Computed values

compound & case & functional & remark & result \\
\hline
Si (silicon) & pair made of a substitutional N atom and a substitutional Pt atom (NSi–PtSi), net spin 0 μB at charge +1 and 1 μB at charge 0 & HISS & one charge is never the lowest (negative U); such barriers missed their lab check, and real ones can be far lower & Marcus capture barrier (electron capture at charge +1) 0.64 eV; classical capture barrier from the configuration-coordinate curves (hole capture at charge 0) 0.46 eV; Marcus capture barrier (hole capture at charge 0) 0.48 eV \\
baddeleyite-type hafnium oxide & pair made of N on the O site and Nb on the Hf site (NO–NbHf), charge +1, spin 1/2, on the O site with 3 Hf at a mean 2.08 Å, about C1 symmetry, nucleus: O with 3 Hf at 2.04 to 2.13 Å, 2.79 Å from the atom with the most spin & HSE06 & this charge is never the stable one & principal ¹⁷O hyperfine value (smallest in size) -2.04 MHz; principal ¹⁷O hyperfine value (middle in size) -2.21 MHz; principal ¹⁷O hyperfine value (largest in size) -14.4 MHz; core-polarization part of the isotropic ¹⁷O hyperfine coupling 3.22 MHz \\
CH$_3$CHI* on F-precovered Ir(111), 11.6 F nm⁻² & 1.03 nm² cell & rev-vdW-DF2 & - & shortest bond from adsorbate C to surface Ir 2.09 Å; shortest bond from adsorbate I to surface Ir 2.66 Å; longest C-H bond length within the adsorbate 1.15 Å; C-C bond length within the adsorbate 1.51 Å; C-I bond length within the adsorbate 2.21 Å \\
adsorbate-free Ge(100) with buckled Ge-Ge dimers in a p(2×2) arrangement & surface Ge atom (bonded to 3 Ge, and to C and Al of the adsorbate; 0.4 Å below the adsorbate-free surface's top heavy atom) beside intact adsorbed AlMe3, coverage 0.78 per nm² & r2SCAN+rVV10 & at best metastable, as a reacted form is lower & shortest bond length Ge-Ge 2.48 Å; longest bond length Ge-Ge 2.60 Å; bond length Ge-C (to the adsorbate) 2.12 Å; bond length Ge-Al (to the adsorbate) 2.70 Å \\
the reaction Si2H6* → 2 SiH3* on Ru/Si-terminated CsCl-type RuSi(110) precovered with 3.1 PF3 per nm² & 0.97 nm² cell & harmonic transition-state theory on optB88-vdW//rev-vdW-DF2 & the same calculation in rev-vdW-DF2 missed its lab check on clean surfaces' barriers; an adsorbate has partly split; it may split as it lands; the barrier may be too low, as DFT didn't follow the whole path & log10 of the forward rate constant in s⁻¹ (200 °C) 2.6; log10 of the forward rate constant in s⁻¹ (300 °C) 4.4; log10 of the forward rate constant in s⁻¹ (400 °C) 5.6 \\
interstitial O in amorphous InGaZnO4 of low density (5.53 g/cm³) & at a site where it rests at charge 0 as a peroxide ion, with O bonded to Zn at 1.89 Å, In at 2.10 Å, and O bonded to Ga at 1.88 Å, Zn at 2.13 Å & HISS & a learned potential made the glass; not checked against measurements, and a related check on crystals missed; one site in one model & transition level below conduction band (0/-2) 1.43 eV \\
BF$_3$ over chlorinated rutile TiO$_2$(110) bearing Cl at 2.6 nm⁻² in terminal and 2.6 nm⁻² in bridging sites & coverage 0.87 per nm², intact & r2SCAN+rVV10 & - & deformation energy of the surface 0.86 eV; deformation energy of the adsorbate 1.92 eV; interaction energy of the deformed adsorbate and surface -3.67 eV; nonlocal dispersion term of the adsorption energy -0.36 eV; zero-point energy change on adsorption 0.04 eV; highest harmonic wavenumber of the adsorbate 1301 cm-1 \\
Mn diffusion along the Σ27 (115)[1-10] symmetric tilt grain boundary in fcc Cu & - & PBEsol & the same calculation in r2SCAN missed its lab check & migration barrier of the pair of substitutional Mn and a vacancy on Cu sites (along [1-10]) 0.75 eV; migration barrier of the pair of substitutional Mn and a vacancy on Cu sites (along [55-2]) 0.92 eV; migration barrier of the Mn interstitial or interstitialcy (along [1-10]) 0.63 eV \\